compound, space group, method, result
MnCr(PO4)2, "P1, no. 1", r2SCAN+U shifted to the HSE06 gap, "optical absorption edge at 1 μm⁻¹ (direct transitions only) 2.82 eV; calculated offset of the absorption onset above the band gap 0.06 eV; optical absorption edge at 10 μm⁻¹ (direct transitions only) 3.16 eV; α_direct at λ = 589 nm 0.00 per μm; ideal solar cell efficiency η (thickness L = 0.5 μm, direct absorption) 6.6 %"
platinum gallium germanide (PtGaGe), "F-43m, no. 216", r2SCAN, number of electrons in occupied 4s states per Ge atom 1.4; centre of gravity of the occupied Ge 4s states with respect to the Fermi energy -8.65 eV; number of electrons in occupied 4p states per Ge atom 2.6; centre of gravity of the occupied Ge 4p states with respect to the Fermi energy -4.05 eV
Ti2FeNiPt2Al2, "P-4m2, no. 115", r2SCAN, N(E_F) 0.51 per eV per atom
niobium nickel aluminum silicide (Nb3NiAl3Si2), "P-62m, no. 189", r2SCAN, first-neighbor distance r(Ni–Al) 2.40 angstrom; first-neighbor distance r(Al–Si) 2.52 angstrom; first-neighbor distance r(Nb–Si) 2.66 angstrom